With PBE0-D3(BJ)//ωB97X-D3(BJ), we obtain for gaseous CoOCl2 (name: dichlorooxocobalt) (remark: the doublet is spin-contaminated, so the true gap may differ much) an electronic energy of the S = 1/2 state relative to the S = 3/2 state of 0.53 eV.

With r2SCAN with HSE06 band edges, we obtain for Ga on Cu's site in Cu2O in Pn-3m (with the pure elements as reservoirs) (remark: not checked against measurements) a formation energy for EF in the middle of the band gap of 0.16 eV and a ground-state defect charge for EF − EV = Eg/2 of 0.00 e.

With rev-vdW-DF2//r2SCAN+rVV10, we obtain for SiI₄ adsorbed on the (0001) face of β-Si₃N₄ carrying 6.0 × 10¹⁴ cm⁻² NH₂ and 6.0 × 10¹⁴ cm⁻² NH (coverage 0.67 per nm², intact) (remark: not checked against measurements) an Ead (negative values indicate attraction to the surface) of -0.47 eV.

With r2SCAN+rVV10, we obtain for MoO2Cl2 adsorbed on a full inhibitor layer of 3-hexyne (bound by hexyne → C6H9* + ½ H2; 3.0 per nm²) on clean Pt(111) surface (1.67 nm² cell) a shortest O–H distance between the molecule and an inhibitor (O in the molecule, H in the inhibitor) of 2.40 Å, a vertical distance of the precursor's Mo above the undisturbed layer's highest heavy atom of 1.5 Å and an adsorbate net charge from Bader analysis of -0.37 e.

With r²SCAN, we obtain for a cobalt substitutional on boron in cubic boron monoarsenide (remark: this charge state isn't settled) a nearest-neighbour Co–As distance, charge state -1 of 2.20 Å and an off-center displacement of Co (charge state -1) of 0.02 Å.

With scalar-relativistic PBE0, we obtain for the cobalt–lanthanum neutral-atom pair in isolation (lowest electronic state found, spin-unrestricted) (remark: unlike r2SCAN's) a N↑ − N↓ at 0.6 Å separation of 2.

Calculations on gaseous PtOBr2⁻ (doublet, anion of: dibromooxoplatinum) with PBE0-D3(BJ)//ωB97X-D3(BJ) yield an electronic energy of the quartet relative to the doublet of 0.12 eV.

Calculations on an interstitial hydrogen atom paired with an interstitial hydrogen atom in hexagonal lanthanum(III) oxide (charge +2, at a 4-fold site of O, C1 but nearly Cs symmetry, local vibrational mode: the highest of 6, shared by the defect's H and H) with r²SCAN yield a harmonic isotopic wavenumber shift for H → D substitution at both H sites of the defect of -856.6 cm^-1, a harmonic frequency ratio r = ω(H,H)/ω(D,D) for the doubly deuterated defect of 1.369 and a harmonic wavenumber shift Δν for ¹⁸O-for-¹⁶O substitution at one oxygen atom 0.99 Å from the defect's hydrogen of -8.2 cm^-1.

With r²SCAN, we obtain for a rhodium substitutional on silicon in 4H-carborundum in P6₃mc (on the hexagonal site of Si, net spin 2 μB at charge -1 and 3 μB at charge -2) a total mass-weighted distortion ΔQ (-1/-2) of 0.59 amu^½ Å and a maximum ionic displacement between the -1 and -2 charge states of 0.07 Å.

With PBEsol (partly with r2SCAN force constants) + T-matrix, we obtain for O on Si's site in diamond cubic Si in Fd-3m (charge -1, 1 unpaired electron, O relaxed off the site, like an interstitial beside a vacancy) (remark: not checked against measurements; leaves out scattering by the defect's spin or reorientation; from a small supercell, whose images affect the defect strongly; rough, as an atom is too loosely held to be harmonic; sensitive to a small gap between the defect's levels) a resonant frequency of phonon–defect scattering of 2.2 THz.

With PBE0-D3(BJ)//ωB97X-D3(BJ), we obtain for the GaH + NH₃ dissociation channel of the isolated GaH(NH₃) molecule (remark: not checked against measurements) a BDE at 0 K of 0.43 eV.

Calculations on an O atom (bonded to 2 In and 1 Zn; 3.22 Å from the defect) at an O vacancy holding one H (charge +1; as H on metal; the missing O was bonded to 2 In and 1 Ga; nearest metals Ga at 1.8 Å, In at 2.2 Å, In at 3.0 Å, Ga at 3.7 Å and Ga at 3.7 Å) in glassy InGaZnO₄ with LAK on r2SCAN geometries (remark: such values missed their lab check; a learned potential made the glass) yield a C_Q (e²qQ/h) of ¹⁷O of 4.54 MHz.

Calculations on gaseous Mo(iPrCp)H2⁻ (quintet, anion of: dihydrido(isopropylcyclopentadienyl)molybdenum) with ωB97M-V//ωB97X-D3(BJ) (remark: a ground state's spin is unsure) yield a triplet–quintet electronic energy gap, E(triplet) − E(quintet) of 0.10 eV.

With ωB97M-V//ωB97X-D3(BJ), we obtain for gaseous ZrCl(NMe2)2⁺ (cation of: chlorobis(dimethylamido)zirconium) a spin degeneracy of the electronic ground state of 1.

Calculations on dissociative electron attachment to gas-phase WOCl₄(AsH₃) yielding WCl₄(AsH₃)⁻ + O with PBE0-D3(BJ)//ωB97X-D3(BJ) (remark: not checked against measurements) yield a thermochemical threshold at 0 K of 3.53 eV.

With PBEsol ΔSCF on r2SCAN+rVV10 geometries, we obtain for a surface Co atom (bonded to 7 Si, and to N of the adsorbate; 0.6 Å below the adsorbate-free surface's top heavy atom) beside intact adsorbed Co(CO)3(NO) on bare CoSi2(111), ending in a Si-Co-Si trilayer (coverage 0.91 per nm²) (remark: its lab check passed, but had no case like this; its calibration, in a metal, may not carry over; at best metastable, as a reacted form is lower) a Co 2p3/2 core-level binding energy (CLBE, Fermi-level reference, aligned to one measured peak) of 778.62 eV.